Calculated properties

According to HSE06@PBE, CdHg₅Te₆ (C2) ((001) biaxial strain, ε = +1%) has a calculated smallest direct gap of 1.180 eV.

According to PBE0, TiSi2O6 (C222) (+1% biaxial strain in the (001) plane) has a calculated smallest direct gap of 6.623 eV.

At the PBEsol level, Cd₂MgZnTe₄ (P222₁) shows a calculated smallest direct gap of 1.146 eV.

According to PBEsol, Pb2HfTiO6 (Pmm2) has a calculated smallest direct gap of 2.355 eV.